| Compound | Space group | Method | ρ [g cm⁻³] | Decomposition energy (negative if stable) [meV atom⁻¹] | E_coh per atom [eV atom⁻¹] | experiment |
|---|---|---|---|---|---|---|
| SnIrSe | P21 | r2SCAN | 10.59 | 25 | 4.73 | - |
| Cu2CdSiS4 | Pmn21 | r2SCAN | 4.30 | -17 | 3.80 | density 4.27 g/cm³ (orthorhombic, X-ray density) |
| CaMg3(CO3)4 | R32 | r2SCAN | 2.89 | 5 | 5.85 | density 2.88 g/cm³ (huntite, X-ray) |
| KNaZnP2O7 | P21/c | r2SCAN | 2.96 | -3 | 4.87 | - |